First-principles data

gaseous WCl5(OEt) was studied in PBE0-D3(BJ), where its closest W-Cl separation between the central atom and its ligands equals 2.292 Å, its d_max(W-Cl), center to ligand equals 2.320 Å, its W-O bond length (central atom to ligand) equals 1.810 Å, its intrinsic atomic orbital (IAO) charge of the central W atom equals 1.48 e and its Bader partial charge on the W centre equals 2.73 e.